{"compound": "In₆NP₄As", "space_group": "No. 156", "system": "Sn-for-In substitution (Sn_In) (site 2 of 6), 1/18 substitution", "method": "r2SCAN+D3(BJ)-ATM", "calculated gap between filled and empty levels [eV]": 0.000}